r2SCAN meta-GGA predicts that tetragonal Au1 Mn1 Ni2 (space group P4/mmm) has a main component Vzz of the EFG tensor at Au of 1.39 ×10²¹ V/m², an EFG asymmetry parameter η at the Au site of 0.00, an Au NQCC (absolute value) of 18.4 MHz and a frequency of the uppermost Au NQR line of 9.22 MHz.